crystal; space group; theory; result
MgSe; P42/mnm; r²SCAN; "lowest optical phonon at the zone centre (negative if imaginary) 13.79 cm⁻¹; mean lattice thermal conductivity at 300 K 10.31 W/(m K); lattice thermal conductivity across the c axis at 300 K 9.264 W/(m K); lattice thermal conductivity along the c axis at 300 K 12.41 W/(m K); mean lattice thermal conductivity at 300 K with a single isotope of each element 10.82 W/(m K)"
As1 At3; R3̄, No. 148; LDA; lowest optical phonon at the zone centre (negative if imaginary) 33.12 cm⁻¹